DFT results

When a free-standing (111) slab of polar orthorhombic (Pca21) ZrO2 with 5 cation layers (polar axis c, bare) is calculated with r2SCAN+rVV10 (remark: not checked against measurements), the spacing between cation layers 1 and 2 (counted from the polarization's positive face) is 2.948 Å, the spacing between cation layers 2 and 3 (counted from the polarization's positive face) is 2.988 Å, the spacing between cation layers 3 and 4 (counted from the polarization's positive face) is 2.982 Å and the spacing between cation layers 4 and 5 (counted from the polarization's positive face) is 2.967 Å. When a free-standing (101) film of 8 cation layers cut from tetragonal (P42/nmc) Hf0.5Zr0.5O2 (indexed on a 3.6 × 3.6 × 5.2 Å cell, Hf and Zr in alternate planes, with 4 × (O replaced by 2 F) on each face per 45 Å² cell) is calculated with r2SCAN+rVV10 (remark: not checked against measurements; the film left that phase as it relaxed, and what it became depends on the search), the spacing between cation layers 1 and 2 (counted from the face with the higher vacuum level) is 3.200 Å, the spacing between cation layers 2 and 3 (counted from the face with the higher vacuum level) is 2.969 Å, the spacing between cation layers 3 and 4 (counted from the face with the higher vacuum level) is 2.983 Å, the spacing between cation layers 4 and 5 (counted from the face with the higher vacuum level) is 2.989 Å, the spacing between cation layers 5 and 6 (counted from the face with the higher vacuum level) is 2.988 Å and the spacing between cation layers 6 and 7 (counted from the face with the higher vacuum level) is 2.967 Å. When a free-standing (010) film of 6 cation layers cut from monoclinic (P21/c) HfO2 (with 1 × (3 O replaced by 2 N) on each face per 26 Å² cell) is calculated with r2SCAN+rVV10 (remark: not checked against measurements), the spacing between cation layers 1 and 2 (counted from the surface, mean of both faces) is 2.445 Å, the spacing between cation layers 2 and 3 (counted from the surface, mean of both faces) is 2.605 Å and the spacing between cation layers 3 and 4 (counted from the surface, mean of both faces) is 2.592 Å.